Calculated properties

Ti5IrGa2 (I4/mmm) / MGGAC / DOS within ~0.4 eV of E_F 0.756 states/eV per atom
hexagonal Al3 Mn1 Si2 Y3 (P6̄2m), (101̄0)-oriented surface, t_film = 5.9 Å / PBEsol+SOC (remark: not the ground state) / magnetic moment per atom 0.32 μB per atom
Hf2PtNiSi2 (R3m), (11-20) surface, 8.3 Å film / HSE12s (remark: doubtful: it includes the strain energy of another functional's geometry) / specific surface energy 2.37 J m⁻²
monoclinic Mo1 Se2 Te2 W1 (C2/m) / vdW-DF2 / V/N 26.5 Å3/atom
CaSnO3 (R-3), Hf substituting for Ca, 1 in 6 / HSE06 (remark: doubtful: two programs disagree under PBEsol) / energy of substitution -0.10 eV
monoclinic Ge1 S1 Se1 (P2₁/c) / PET-MAD-S 1.6+D3(BJ) (machine-learned potential) / bulk modulus B_0 16 GPa
triclinic Cd2 Mg3 S4 Se2 Zn1 (P1) / r2SCAN / E_f -1.22 eV atom⁻¹
monoclinic Cd2 K2 S1 Se2 (C2/m) / HSE06 / theoretical VBM–CBM gap 2.33 eV
monoclinic Al4 Ni1 Sc1 (P2₁/m), (110)-oriented surface, t_film = 3.8 Å / r2SCAN / mean distance to the closest neighbouring atom 2.405 Å / slab thickness between the outermost nuclei 2.742 Å / min. internuclear distance 2.309 Å
monoclinic Ba1 K2 S4 Th1 (P2/m), Cl at the S position (next to 2 Ba, 3 K and 1 Th), on 1 of 16 sublattice sites / r2SCAN (remark: doubtful: the moment doesn't fit the electron count, so bands are partly filled on this k-mesh) / net spin magnetic moment per cell 0.667 μ_B / highest spin moment of any atom 0.054 μ_B
monoclinic Br5 Li3 Tl2 (C2/m), (010)-oriented surface, t_film = 8.3 Å / GAM (remark: doubtful: it includes the strain energy of another functional's geometry) / specific surface energy 0.16 J m⁻²
monoclinic Al3 Cu8 (C2/m), (100)-oriented surface, t_film = 4.0 Å / HSE06 / work function 4.37 eV
NiAs-type cobalt monoantimonide, (112̄0)-oriented surface, t_film = 9.6 Å / HSE06 / theoretical VBM–CBM gap 0.00 eV
ScGeTe3 (P21/m), sheet, 1 layer / r2SCAN (remark: doubtful: it includes the strain energy of another functional's geometry) / E_f -0.67 eV atom⁻¹
orthorhombic Ge1 Hf1 Ni1 (Pnma), (010)-oriented surface, t_film = 9.6 Å / PBEsol / DOS within ~0.2 eV of E_F 0.717 states/eV per atom
monoclinic Mo2 Nb8 Re1 W1 (C2/m) / MACE-MPA-0 (machine-learned potential) / v_t (polycrystal) 2.396 km s⁻¹ / Debye temperature Θ_D from the average sound velocity 312.1 K